DFT results

compound & theory & remark & formation energy [eV/atom] \\
\hline
a-Si-Al-O-N (cation ratio Si:Al = 80:20, N/(N+O) = 0.32) & DFT (r2SCAN) & a learned potential made the glass & -2.260 \\